ordered Ge1.5Si1.5N4 (Pm), neutral missing nitrogen atom (VN) (site 6 of 8), 28-atom cell; PBEsol+D3(BJ) (remark: doubtful); total spin magnetic moment of the cell 0.130 μ_B; maximum site-projected spin moment 0.019 μ_B
Mn2SSe (R-3m), P substituting for Se, 1 in 7; PBEsol (remark: doubtful); total spin magnetic moment of the cell 0.001 μ_B; maximum site-projected spin moment 3.834 μ_B
Na3BiO4 (P2/c), zirconium substitutional on bismuth (ZrBi), 1 in 4; r2SCAN+rVV10; total spin magnetic moment of the cell 1 μ_B; maximum site-projected spin moment 0.397 μ_B
PbCdI4 (R-3m), neutral missing iodine atom (VI) (next to 3 Cd), 24-atom cell; PBE+D3(BJ) (remark: doubtful); total spin magnetic moment of the cell 0.481 μ_B; maximum site-projected spin moment 0.040 μ_B
ordered Hf0.5Zr0.5SiO4 (I-4), neutral missing silicon atom (VSi) (site 2 of 2), 60-atom cell; r2SCAN; total spin magnetic moment of the cell 4 μ_B; maximum site-projected spin moment 0.722 μ_B
HfSiC2 (R3m), phosphorus substitutional on carbon (PC) (next to 3 Hf and 1 Si), under +2.25% of biaxial strain in the (0001) plane (on the ordered crystal's own axes), 3.85% P; PBE (remark: doubtful: the moment doesn't fit the electron count, so bands are partly filled on this k-mesh); total spin magnetic moment of the cell 0.749 μ_B; maximum site-projected spin moment 0.044 μ_B
Ba2SrTi3O9 (Pmm2), neutral O vacancy (site 1 of 6), 30-atom cell; r2SCAN (remark: doubtful); total spin magnetic moment of the cell 1.998 μ_B
ferroelectric orthorhombic hafnium(IV) oxide, copper substitutional on hafnium (CuHf), 1 in 8; PBEsol; total spin magnetic moment of the cell 1 μ_B; maximum site-projected spin moment 0.311 μ_B